DFT results

At the GGA-PBEsol level, the band of the umbrella of SiH3 bonded to Si (one mode per cell) at the reacting site after the step SiH4(g) → SiH3* + H* (at the two atoms of one dimer (bare Si and bare Si)) on clean Si(001)-(2×1) surface (2.4 nm² cell) (remark: the product may have lower forms) shows a wave number (harmonic) of 810 1/cm.

According to GGA-PBEsol, the band of the O-H stretch of OH bonded to Hf (the higher in wavenumber of 2 such; one mode per cell) at the reacting site after the step Hf-O-H* + SiCl4 → Hf-O-SiCl3* + HCl (earlier: HfCl4 binds at O-H and loses Cl as HCl, then H2O replaces the grafted group's Cl with OH, releasing HCl (three times)) on α-cristobalite SiO2(101) with 4.9 single silanols per nm² (1.6 nm² cell) (remark: such values missed their lab check in r2SCAN+rVV10; the product may have lower forms) has a wave number (harmonic) of 3757 1/cm.